Simulation summary

Calculations on BaMg4SnSb2 [R-3m] (temperature: 900, bands: hse06, carriers: electrons, doping: 19) with derived from AMSET without the carriers' screening of phonons (r2SCAN's bands fitted to HSE06's, with spin-orbit coupling), and from the phonons' Boltzmann equation (r2SCAN) yield a peak n-type ZT at 900 K with the lattice thermal conductivity scaled from 300 K of 0.95.
With derived from AMSET without the carriers' screening of phonons (r2SCAN's bands fitted to HSE06's, with spin-orbit coupling), and from the phonons' Boltzmann equation (r2SCAN), we obtain for Mg3MoO6 [R3] a peak n-type ZT at 900 K with the lattice thermal conductivity scaled from 300 K of 0.080.
With derived from AMSET without the carriers' screening of phonons (r2SCAN's bands fitted to HSE06's, with spin-orbit coupling), and from the phonons' Boltzmann equation (r2SCAN), we obtain for BePo [P63mc] (temperature: 300) a peak n-type ZT at 900 K with the lattice thermal conductivity scaled from 300 K of 0.68.
Calculations on SrLa2C6 [P21/c] (temperature: 300) with derived from AMSET without the carriers' screening of phonons (r2SCAN's bands fitted to HSE06's, with spin-orbit coupling), and from the phonons' Boltzmann equation (r2SCAN) yield a peak n-type ZT at 900 K with the lattice thermal conductivity scaled from 300 K of 0.73.